Calculated properties

| crystal | space group | case | theory | remark | result |
|---|---|---|---|---|---|
| Mg14ZnAl | Amm2 | neutral Mg vacancy (site 5 of 7), 32-atom cell, from the pure elements | MACE-MPA-0 (machine-learned potential) | - | formation energy 0.81 eV |
| MgZnGa4O8 | F-43m | neutral Ga vacancy, 28-atom cell | vdW-DF-C09 | - | net spin moment of the cell 3 μB; largest spin moment on one atom 0.472 μB |
| La2Pd2Cd | P4/mbm | (101) surface, 5.3 Å film | r2SCAN+rVV10 | doubtful | density of states within about 0.2 eV of the Fermi level 0.660 states/eV per atom |
| L12 TiZn₃ (1 1 1) surface | Pm3̄m | 13.4 Å film | GGA-PBEsol | - | mean distance to the nearest neighbour 2.658 Å; distance between the film's outermost nuclei 11.10 Å; shortest distance between two atoms 2.611 Å |
| SrCa₂MgPb₂ (1 0 0) surface | Pmn2₁ | 5.1 Å film | GGA-PBE | doubtful: the gap is so narrow that the bands may be crossed or inverted | computed smallest direct gap 0.023 eV |
| Ba₂TiNbO₆ | P4/mmm | - | GGA-PBE | - | volume 13.6 Å³ per atom |
| ordered Hg₀.₅Zn₀.₅S (112̄0) surface | R3m | 5.9 Å film | r²SCAN | - | ionization energy 6.07 eV |
| InGaAlAs₃ (112̄0) surface | P3m1 | 8.3 Å film | HSE | - | computed band gap 1.82 eV |